Computed values

IrCoAs6 (C2/m), temperature: 300, grain: 50 by Boltzmann equation in PET-MAD, on a structure that the potential relaxed and DFT didn't -> average lattice thermal conductivity at 300 K for a grain size of 50 nm (BTE, machine-learning potential) 5.09 W m⁻¹ K⁻¹
ordered Hg0.5Cd0.5S (P-4m2), temperature: 300, grain: 50 by Boltzmann equation in PET-OMAD, on a structure that the potential relaxed and DFT didn't -> average lattice thermal conductivity at 300 K for a grain size of 50 nm (BTE, machine-learning potential) 1.20 W m⁻¹ K⁻¹